Simulation summary

Formula	Symmetry	Method	Result
orthorhombic InMo₃N₅	Pmm2, no. 25	r2SCAN	calculated density 7.61 g/cm³; E_hull (compound itself excluded from the hull) 72 meV atom⁻¹; cohesion energy 5.19 eV per atom; Fermi-level density of states 0.23 per eV per atom
LaRh2	I41/amd	r2SCAN	calculated density 8.64 g/cm³; cohesion energy 5.48 eV per atom; Fermi-level density of states 0.738 per eV per atom